Simulation summary

lattice diffusion of Ag in fcc Au by r²SCAN (remark: this method missed its lab check) -> substitutional Ag energy relative to the most stable Ag site there 0.00 eV, relative energy of the substitutional Ag–vacancy pair on Au sites, referenced to the most stable Ag state there 0.42 eV